Calculated properties

Q: What does DFT-r2SCAN give for MnFeGe in Pnma?
A: The electrons per atom (filled shells, Mn 3d) is 5.7, the band centre from the Fermi level (filled shells, Mn 3d) is -2.79 eV, the electrons per atom (filled shells, Fe 3d) is 6.9, the band centre from the Fermi level (filled shells, Fe 3d) is -2.55 eV, the electrons per atom (filled shells, Ge 4s) is 1.5 and the band centre from the Fermi level (filled shells, Ge 4s) is -9.90 eV.

Q: What does DFT-r2SCAN give for Al₂La₈Si in C2/m?
A: The electrons per atom (filled shells, La 5d) is 2.3, the band centre from the Fermi level (filled shells, La 5d) is -1.29 eV, the electrons per atom (filled shells, La 4f) is 0.1, the band centre from the Fermi level (filled shells, La 4f) is -0.91 eV, the electrons per atom (filled shells, Al 3p) is 2.1 and the band centre from the Fermi level (filled shells, Al 3p) is -1.31 eV.

Task: estimate the DFT-r2SCAN result for CaNi₂Ti in P4/mmm.
Answer: electrons per atom (filled shells, Ti 3d) 3.0, band centre from the Fermi level (filled shells, Ti 3d) -2.22 eV, electrons per atom (filled shells, Ni 3d) 8.9 and band centre from the Fermi level (filled shells, Ni 3d) -1.97 eV

Task: estimate the r2SCAN+rVV10 result for Ba4AgAuI2 in P2/m.
Answer: electrons per atom (filled shells, Ba 5p) 6.0, band centre from the Fermi level (filled shells, Ba 5p) -14.64 eV, electrons per atom (filled shells, Ag 4d) 9.9, band centre from the Fermi level (filled shells, Ag 4d) -5.26 eV, electrons per atom (filled shells, Au 5d) 9.8 and band centre from the Fermi level (filled shells, Au 5d) -4.85 eV

Q: What does r2SCAN+rVV10 give for BiCdISr in R3̄m?
A: The electrons per atom (filled shells, Cd 4d) is 10, the band centre from the valence band top (filled shells, Cd 4d) is -8.95 eV, the electrons per atom (filled shells, Bi 6s) is 1.9, the band centre from the valence band top (filled shells, Bi 6s) is -10.78 eV, the electrons per atom (filled shells, Bi 6p) is 4.7 and the band centre from the valence band top (filled shells, Bi 6p) is -2.03 eV.

Q: What does DFT-r2SCAN give for B₆Ta₅ in Cmmm?
A: The electrons per atom (filled shells, Ta 5d) is 3.9, the band centre from the Fermi level (filled shells, Ta 5d) is -3.91 eV, the electrons per atom (filled shells, B 2p) is 2.5 and the band centre from the Fermi level (filled shells, B 2p) is -5.57 eV.

Q: What does DFT-r2SCAN give for CrKO₅P₂S₂ in C2?
A: The electrons per atom (filled shells, O 2p) is 4.9, the band centre from the valence band top (filled shells, O 2p) is -4.21 eV, the electrons per atom (filled shells, S 3p) is 4.6 and the band centre from the valence band top (filled shells, S 3p) is -1.94 eV.

Task: estimate the DFT-r2SCAN result for IrLi₂NPd in P4/mmm.
Answer: electrons per atom (filled shells, Ir 5d) 7.6, band centre from the Fermi level (filled shells, Ir 5d) -3.28 eV, electrons per atom (filled shells, Pd 4d) 9.5, band centre from the Fermi level (filled shells, Pd 4d) -2.20 eV, electrons per atom (filled shells, N 2p) 4.3 and band centre from the Fermi level (filled shells, N 2p) -5.48 eV